Calculated properties

r²SCAN gives the (010) surface of Co7Ge2 (P21/m) a work function Φ of 4.82 eV.

r²SCAN gives the (109) face of Ni₂Pd₄Pt₃ (I4/mmm) a work function Φ of 5.15 eV.